BaSrZrTiO6 [F-43m] / PBE (remark: doubtful: it includes the strain energy of another functional's geometry) / energy of mixing ΔE_mix (reference states: BaSrTi₂O₆ and BaSrZr₂O₆, both in space group Fm3̄m) 0.672 meV atom⁻¹